{"compound": "WMoSe4(10-14) slab", "space_group": "P-6m2", "method": "r2SCAN+rVV10", "remark": "may be polar", "surface formation energy [J/m2]": 1.2}
{"compound": "Y2B5(100) slab", "space_group": "P2_1/c", "method": "DFT-r2SCAN", "surface formation energy [J/m2]": 2.1}
{"compound": "VMo2(01-12) slab", "space_group": "P-3m1", "method": "DFT-r2SCAN", "surface formation energy [J/m2]": 3.3}
{"compound": "HfTaP2", "space_group": "Imm2", "system": "(110) surface", "method": "DFT-r2SCAN", "surface formation energy [J/m2]": 1.9}
{"compound": "PrWN3(001) slab", "space_group": "Pna2_1", "method": "DFT-r2SCAN", "remark": "may be polar", "surface formation energy [J/m2]": 1.8}
{"compound": "AgGeSbS3(101) slab", "space_group": "P2_1/c", "method": "DFT-r2SCAN", "surface formation energy [J/m2]": 0.2}
{"compound": "GaSbS4(112) slab", "space_group": "I-4", "method": "r2SCAN+rVV10", "remark": "perhaps lowered by a distortion", "surface formation energy [J/m2]": 0.4}
{"compound": "WMoS4", "space_group": "P-6m2", "system": "(11-28) surface", "method": "r2SCAN+rVV10", "surface formation energy [J/m2]": 1.4}
{"compound": "K4AuO(021) slab", "space_group": "Cmcm", "method": "r2SCAN+rVV10", "surface formation energy [J/m2]": 0.2}
{"compound": "OsAl2", "space_group": "I4/mmm", "system": "(001) surface", "method": "DFT-r2SCAN", "surface formation energy [J/m2]": 2.1}
{"compound": "CsKIn2Sb8(001) slab", "space_group": "C2", "method": "r2SCAN+rVV10", "remark": "may be polar", "surface formation energy [J/m2]": 0.4}
{"compound": "Ba6PtGeBi(11-20) slab", "space_group": "P-6", "method": "DFT-r2SCAN", "surface formation energy [J/m2]": 0.4}
{"compound": "TiTaRe2(11-20) slab", "space_group": "R-3m", "method": "DFT-PBEsol", "surface formation energy [J/m2]": 3.3}
{"compound": "Tc2GaAlSi2", "space_group": "P4mm", "system": "(103) surface", "method": "DFT-r2SCAN", "remark": "may be polar", "surface formation energy [J/m2]": 2.3}
{"compound": "ScMn6Si6", "space_group": "P6/mmm", "system": "(20-21) surface", "method": "DFT-r2SCAN", "surface formation energy [J/m2]": 2.0}
{"compound": "K2Ge2O3", "space_group": "I213", "system": "(110) surface", "method": "DFT-r2SCAN", "remark": "may be polar", "surface formation energy [J/m2]": 0.6}